AgMnCaGe<sub>2</sub> (space group F222) by r²SCAN => net magnetization 0.82 μB per atom
black orthorhombic cesium lead triiodide, (001) plane strained biaxially by -0.5% by DD-RSH-CAM => theoretical lowest direct band-gap energy E<sub>dir</sub> 3.866 eV
CrV<sub>4</sub> (space group R-3m), +2.25% shear deformation between [11-20] and [0001] by MACE-MPA-0 (machine-learned potential) => lowest zone-center optical phonon frequency (negative if imaginary) 212.3 cm^-1
Sn<sub>4</sub>PbS<sub>5</sub> (space group R-3m) by r²SCAN => density ρ 5.609 g/cc, average nearest-neighbour interatomic distance 2.913 Å, length of lattice vector a 4.132 Å, c 50.61 Å, ⟨d⟩ from the S site to its 6 NNs 2.922 Å; vs experiment: Sn4PbS5 (montesite): density 5.66 g/cm³ (natural, massive; species status uncertain)
AlIr<sub>2</sub>HfCa (space group I-4m2) by WC => formation enthalpy -0.73 eV/atom
ZnPtCoTa (space group I-4m2) by PET-OMat-S (machine-learned potential) => elastic tensor component C<sub>44</sub> 91.07 GPa, Poisson's ratio (Hill) 0.369
In<sub>2</sub>Y<sub>2</sub>Se<sub>3</sub>S<sub>3</sub> (space group P1) by r²SCAN => formation enthalpy -1.47 eV/atom
GaAl4N5 (space group R3m) by r²SCAN (remark: doubtful: the differences between the cells may be largely numerical noise or rounding) => lowest zone-center optical phonon frequency (negative if imaginary) 106.4 cm^-1
Zn<sub>3</sub>Ni<sub>3</sub>Pt<sub>3</sub>ZrHf<sub>2</sub> (space group Imm2) by SG4 => mean density of states in a window of roughly ±0.4 eV centred on E<sub>F</sub> 0.609 states/eV per atom
Zn<sub>3</sub>CdSe<sub>2</sub>Te<sub>2</sub> (space group Cm) by Stillinger-Weber (force field) => volume per atom 26.8 A^3/atom
Ca2AsPS6 (space group R3), +1% biaxial strain in the (0001) plane, other dimensions held by HSE12 => theoretical lowest direct band-gap energy E<sub>dir</sub> 3.862 eV
InAl2N3 (space group Imm2), +0.5% biaxial strain in the (010) plane by GGA-PBEsol => theoretical lowest direct band-gap energy E<sub>dir</sub> 1.765 eV